compound	space group	case	functional	remark	result
amorphous InGaZnO_x (In/Ga/Zn molar ratio 1/2/1)	-	Zn atom (with a share of the trapped electrons; neighbours O at 1.95, 1.97 and 2.00 Å; nearest metal In at 2.64 Å; 5.17 Å from the defect) at interstitial H (charge -1; as a hydroxyl; nearest metals In at 2.6 Å, In at 2.6 Å, Ga at 2.7 Å, Ga at 2.8 Å and Ga at 3.0 Å)	LAK ΔSCF on r²SCAN geometries	not checked against measurements; a learned potential made the glass; metals trap two of the electrons, and in HSE06 such forms are almost never as stable as charge +1; includes a lasting rearrangement of the glass; without the cell's charged background, about 0.2 eV higher per unit of positive charge	Zn 2p core-level binding energy shift relative to the Zn average in the defect-free film 0.08 eV
amorphous Ga-Zn oxide (Ga:Zn = 1:1)	-	Zn atom (with a share of the trapped electrons; neighbours O at 1.99, 2.02 and 2.02 Å; nearest metal Ga at 2.62 Å; 1.97 Å from the defect) at an O vacancy with one H 2.2 Å away (charge -1; as H on metal; the missing O was bonded to 1 Ga and 3 Zn; the metals nearest to the vacant site are Ga at 1.5 Å, Zn at 1.7 Å, Zn at 1.8 Å, Zn at 2.0 Å and Ga at 3.3 Å)	r²SCAN ΔSCF	not checked against measurements; a learned potential made the glass; metals trap two of the electrons; without the cell's charged background, about 0.2 eV higher per unit of positive charge	Zn 2p core-level binding energy shift relative to the Zn average in the defect-free film 0.31 eV
amorphous InGaZnO_x (In/Ga/Zn molar ratio 1/3/6)	-	metal with a share of the trapped electrons at interstitial H (charge -1; with two electrons trapped on metals)	r²SCAN ΔSCF	not checked against measurements; a learned potential made the glass; without the cell's charged background, about 0.2 eV higher per unit of positive charge; some sites may ionize in a larger cell; most sites include a lasting rearrangement of the glass; most sites are probably less stable than at charge +1	Zn 2p BE shift vs. the defect-free film's Zn mean (lowest of 29 Zn sites) -1.06 eV; Zn 2p core-level shift (CLS) from the mean Zn 2p BE of the defect-free film, maximum across the 29 sites that are Zn 0.42 eV
amorphous gallium-zinc oxide (1:2 Ga:Zn)	-	Zn atom (with a share of the trapped electrons; neighbours O at 1.94, 2.08 and 2.15 Å; nearest metal Zn at 2.46 Å; 4.96 Å from the defect) at interstitial H (charge -1; as a hydroxyl; nearest metals Zn at 2.4 Å, Zn at 2.4 Å, Zn at 2.7 Å, Zn at 2.9 Å and Ga at 3.3 Å)	HSE06 ΔSCF on r²SCAN geometries	not checked against measurements; a learned potential made the glass; metals trap two of the electrons, and in HSE06 such forms are almost never as stable as charge +1; includes a lasting rearrangement of the glass; without the cell's charged background, about 0.2 eV higher per unit of positive charge	Zn 2p core-level binding energy shift relative to the Zn average in the defect-free film 0.05 eV
amorphous gallium-zinc oxide (2:1 Ga:Zn)	-	Zn atom (neighbours O at 1.92, 1.96, 1.98 and 2.11 Å; nearest metal Ga at 2.69 Å; 3.39 Å from the defect) at interstitial H (charge +1; as a hydroxyl; nearest metals Ga at 2.5 Å, Zn at 2.6 Å, Ga at 3.2 Å, Zn at 3.3 Å and Ga at 3.3 Å)	r²SCAN ΔSCF	not checked against measurements; a learned potential made the glass; includes a lasting rearrangement of the glass; without the cell's charged background, about 0.2 eV higher per unit of positive charge	Zn 2p core-level binding energy shift relative to the Zn average in the defect-free film 0.08 eV
amorphous indium-zinc oxide (1:5 In:Zn)	-	Zn atom (neighbours O at 1.87, 1.92, 1.99 and 2.43 Å; nearest metal Zn at 2.60 Å; 2.4 Å from the defect) at interstitial H (charge +1; as a hydroxyl; nearest metals Zn at 2.4 Å, Zn at 2.4 Å, Zn at 2.5 Å, In at 2.7 Å and Zn at 2.7 Å)	LAK ΔSCF on r²SCAN geometries	not checked against measurements; a learned potential made the glass; without the cell's charged background, about 0.2 eV higher per unit of positive charge	Zn 2p core-level binding energy shift relative to the Zn average in the defect-free film 0.37 eV
amorphous InGaZnO_x (In/Ga/Zn molar ratio 1/1/2)	-	Zn atom (with a share of the trapped electrons; neighbours O at 2.07, 2.12 and 2.15 Å; nearest metal Ga at 2.34 Å; 3.4 Å from the defect) at interstitial H (charge -1; as a hydroxyl; nearest metals Ga at 2.3 Å, Zn at 2.5 Å, Ga at 2.5 Å, Ga at 2.8 Å and Zn at 3.0 Å)	r²SCAN ΔSCF	not checked against measurements; a learned potential made the glass; metals trap two of the electrons, and in HSE06 such forms are almost never as stable as charge +1; includes a lasting rearrangement of the glass; without the cell's charged background, about 0.2 eV higher per unit of positive charge	Zn 2p core-level binding energy shift relative to the Zn average in the defect-free film 0.40 eV
amorphous indium-zinc oxide (1:2 In:Zn)	-	Zn atom (with a share of the trapped electrons; neighbours O at 1.97, 1.97 and 2.22 Å; nearest metal Zn at 2.36 Å; 2.2 Å from the defect) at interstitial H (charge -1; as a hydroxyl; nearest metals Zn at 2.2 Å, Zn at 2.5 Å, Zn at 2.6 Å, In at 2.8 Å and In at 2.9 Å)	LAK ΔSCF on r²SCAN geometries	not checked against measurements; a learned potential made the glass; it may ionize in a larger cell; metals trap two of the electrons, and in HSE06 such forms are almost never as stable as charge +1; without the cell's charged background, about 0.2 eV higher per unit of positive charge	Zn 2p core-level binding energy shift relative to the Zn average in the defect-free film -0.60 eV
amorphous HfO2 on amorphous In3GaZn2O8	-	Zn atom (bonded to 4 O at 1.91 to 2.07 Å; 2.1 Å from the defect's centre; 5.4 Å into the amorphous In3GaZn2O8 from the interface) at an O vacancy (charge 0; 4.0 Å into the amorphous In3GaZn2O8 from the interface) in a stack	HSE06 ΔSCF	atoms' shifts narrowly missed their lab check; one small model of the interface; includes a wider rearrangement of the stack; atoms move off their sites; the defect has rebonded away from its first site	Zn 2p XPS peak shift toward higher binding energy from the average position inside the amorphous In₃GaZn₂O₈ before the defect is introduced 0.30 eV
zinc-blende ZnSe	F4̄3m	nearest-neighbor V_Zn–Hᵢ pair, charge -1, atom: Zn with 4 Se at 2.40 to 2.49 Å, 3.9 Å from the defect	HSE06 ΔSCF on r²SCAN geometries	such values missed their lab check, which had only other elements	ΔBE(Zn 2p) vs. defect-free bulk -0.52 eV
amorphous indium-zinc oxide (1:1 In:Zn)	-	Zn atom (with a share of the trapped electrons; neighbours O at 1.97, 1.97 and 2.03 Å; nearest metal Zn at 2.77 Å; 1.75 Å from the defect) at an O vacancy with one H 2.3 Å away (charge -1; as H on metal; the missing O was bonded to 1 In and 3 Zn; the metals nearest to the vacant site are In at 1.5 Å, Zn at 1.7 Å, Zn at 1.9 Å, Zn at 2.4 Å and Zn at 3.4 Å)	r²SCAN ΔSCF	not checked against measurements; a learned potential made the glass; it may ionize in a larger cell; metals trap two of the electrons, and in HSE06 such forms are almost never as stable as charge +1; without the cell's charged background, about 0.2 eV higher per unit of positive charge	Zn 2p core-level binding energy shift relative to the Zn average in the defect-free film -0.08 eV
amorphous InGaZnO_x (In/Ga/Zn molar ratio 2/1/3)	-	Zn atom (neighbours O at 1.91, 1.93, 1.99 and 2.01 Å; nearest metal Zn at 2.95 Å; 3.49 Å from the defect) at an O vacancy (charge +2; the missing O was bonded to 2 In and 2 Zn; nearest metals Zn at 1.8 Å, In at 2.6 Å, Zn at 2.6 Å, In at 2.7 Å and In at 3.4 Å)	HSE06 ΔSCF on r²SCAN geometries	not checked against measurements; a learned potential made the glass; includes a lasting rearrangement of the glass; without the cell's charged background, about 0.2 eV higher per unit of positive charge	Zn 2p core-level binding energy shift relative to the Zn average in the defect-free film -0.50 eV
amorphous indium-zinc oxide (5:1 In:Zn)	-	Zn atom (neighbours O at 1.91, 1.91, 2.04 and 2.09 Å; nearest metal Zn at 2.68 Å), defect-free, quenched sample 3	r²SCAN ΔSCF	not checked against measurements; a learned potential made the glass	Zn 2p core-level binding energy shift relative to the Zn average in the defect-free film -0.13 eV
amorphous InGaZnO_x (In/Ga/Zn molar ratio 1/1/4)	-	Zn atom (neighbours O at 1.97, 1.99, 2.27 and 2.29 Å; H at 1.64 Å; nearest metal Ga at 2.87 Å; 1.64 Å from the defect) at interstitial H (charge -1; as H on metal; nearest metals Zn at 1.6 Å, Zn at 1.7 Å, In at 2.9 Å, In at 2.9 Å and Zn at 3.0 Å)	LAK ΔSCF on r²SCAN geometries	not checked against measurements; a learned potential made the glass; usually not the lowest form at this charge; without the cell's charged background, about 0.2 eV higher per unit of positive charge	Zn 2p core-level binding energy shift relative to the Zn average in the defect-free film 0.18 eV
amorphous InGaZnO_x (In/Ga/Zn molar ratio 10/1/1)	-	Zn atom (neighbours O at 1.90, 1.94, 2.02, 2.19 and 2.23 Å; nearest metal In at 2.93 Å), defect-free, quenched sample 5	r²SCAN ΔSCF	not checked against measurements; a learned potential made the glass	Zn 2p core-level binding energy shift relative to the Zn average in the defect-free film -0.38 eV
amorphous InGaZnO₄	-	Zn atom (with a share of the trapped electrons; neighbours O at 1.94, 2.02 and 2.11 Å; nearest metal Ga at 2.58 Å; 1.56 Å from the defect) at an O vacancy with one H 2.3 Å away (charge -1; as H on metal; the missing O was bonded to 1 In and 2 Ga; the metals nearest to the vacant site are Ga at 1.5 Å, Zn at 1.6 Å, Zn at 2.3 Å, Ga at 2.5 Å and Ga at 3.0 Å)	r²SCAN ΔSCF	not checked against measurements; a learned potential made the glass; metals trap two of the electrons, and in HSE06 such forms are almost never as stable as charge +1; without the cell's charged background, about 0.2 eV higher per unit of positive charge	Zn 2p core-level binding energy shift relative to the Zn average in the defect-free film -0.15 eV
all-amorphous Al₂O₃-on-InGaZn₄O₇ stack	-	Zn atom (bonded to 3 O at 1.91 to 1.97 Å and 1 F at 2.07 Å; bonded to the added F; 1.5 Å into the amorphous InGaZn4O7 from the interface) at an O vacancy with added F (charge +1; 0.3 Å into the amorphous Al2O3 from the interface) in a stack	HSE06 ΔSCF	atoms' shifts narrowly missed their lab check; one small model of the interface	Zn 2p XPS peak shift toward higher binding energy from the average position inside the amorphous InGaZn₄O₇ before the defect is introduced 0.77 eV
amorphous InGaZnO_x (In/Ga/Zn molar ratio 2/1/1)	-	metal atom (of those within 4 Å) whose 1s level changes most at interstitial H (charge +1)	HSE06 ΔSCF on r²SCAN geometries	not checked against measurements; a learned potential made the glass; without the cell's charged background, about 0.2 eV higher per unit of positive charge; some sites aren't minima in HSE06; some sites include a lasting rearrangement of the glass	Zn 2p ⟨ΔEb⟩ over 7 Zn sites (zero at the mean Zn binding energy of the film without defects) 0.25 eV; Zn 2p BE shift vs. the defect-free film's Zn mean (lowest of 7 Zn sites) -0.04 eV; Zn 2p core-level shift (CLS) from the mean Zn 2p BE of the defect-free film, maximum across the 7 sites that are Zn 0.72 eV
amorphous indium-zinc oxide (2:1 In:Zn)	-	nearest metal to an H on metal at an O vacancy holding one H (charge +1)	r²SCAN ΔSCF	not checked against measurements; a learned potential made the glass; without the cell's charged background, about 0.2 eV higher per unit of positive charge; some sites include a lasting rearrangement of the glass	Zn 2p ⟨ΔEb⟩ over 7 Zn sites (zero at the mean Zn binding energy of the film without defects) 0.35 eV; Zn 2p BE shift vs. the defect-free film's Zn mean (lowest of 7 Zn sites) -0.01 eV; Zn 2p core-level shift (CLS) from the mean Zn 2p BE of the defect-free film, maximum across the 7 sites that are Zn 0.84 eV
all-amorphous HfO₂-on-InGaZn₄O₇ stack	-	Zn atom (bonded to 4 O at 1.95 to 2.12 Å; 2.0 Å from the defect's centre; 1.5 Å into the amorphous InGaZn4O7 from the interface) at an O vacancy (charge 0; 0.6 Å into the amorphous InGaZn4O7 from the interface) in a stack	PBEsol ΔSCF on HSE06 geometries	atoms' shifts narrowly missed their lab check; one small model of the interface	Zn 2p XPS peak shift toward higher binding energy from the average position inside the amorphous InGaZn₄O₇ before the defect is introduced -0.43 eV; initial-state part of ΔEB(Zn 2p) w.r.t. the mean EB of interior sites in amorphous InGaZn₄O₇ with the defect absent -0.04 eV; ΔBE(Zn 2p), final-state component, w.r.t. avg. BE inside defect-free a-InGaZn₄O₇ -0.39 eV
all-amorphous Al₂O₃-on-In₃GaZn₂O₈ stack	-	Zn atom (bonded to 4 O at 1.92 to 2.20 Å; 2.9 Å from the defect's centre; 1.8 Å into the amorphous In3GaZn2O8 from the interface) at an In vacancy with added H (charge 0; 1.7 Å into the amorphous In3GaZn2O8 from the interface) in a stack	HSE06 ΔSCF	atoms' shifts narrowly missed their lab check; one small model of the interface	Zn 2p binding energy shift with respect to the same atom without the defect 0.10 eV
amorphous InGaZnO_x (In/Ga/Zn molar ratio 3/1/1)	-	Zn atom (neighbours O at 1.93, 2.02 and 2.06 Å; H at 1.63 Å; nearest metal Zn at 3.20 Å; 1.63 Å from the defect) at an O vacancy holding one H (charge -1; as H on metal; the missing O was bonded to 2 In and 2 Zn; nearest metals Zn at 1.7 Å, In at 1.9 Å, Zn at 2.2 Å, In at 2.4 Å and Zn at 3.3 Å)	HSE06 ΔSCF on r²SCAN geometries	not checked against measurements; a learned potential made the glass; it may ionize in a larger cell; metals trap two of the electrons, and in HSE06 such forms are almost never as stable as charge +1; without the cell's charged background, about 0.2 eV higher per unit of positive charge	Zn 2p core-level binding energy shift relative to the Zn average in the defect-free film 0.14 eV
amorphous gallium-zinc oxide (5:1 Ga:Zn)	-	Zn atom (neighbours O at 2.02, 2.03, 2.04, 2.07 and 2.16 Å; nearest metal Ga at 2.92 Å), defect-free, quenched sample 7	HSE06 ΔSCF on r²SCAN geometries	not checked against measurements; a learned potential made the glass	Zn 2p core-level binding energy shift relative to the Zn average in the defect-free film 0.00 eV
amorphous gallium-zinc oxide (1:5 Ga:Zn)	-	Zn atom (with a share of the trapped electrons; neighbours O at 1.97, 2.12 and 2.18 Å; nearest metal Zn at 2.46 Å; 1.78 Å from the defect) at an O vacancy holding one H (charge -1; as H on metal; the missing O was bonded to 4 Zn; nearest metals Zn at 1.6 Å, Zn at 1.8 Å, Zn at 2.1 Å, Zn at 2.3 Å and Zn at 3.1 Å)	HSE06 ΔSCF on r²SCAN geometries	not checked against measurements; a learned potential made the glass; it may ionize in a larger cell; metals trap two of the electrons, and in HSE06 such forms are almost never as stable as charge +1; without the cell's charged background, about 0.2 eV higher per unit of positive charge	Zn 2p core-level binding energy shift relative to the Zn average in the defect-free film 0.16 eV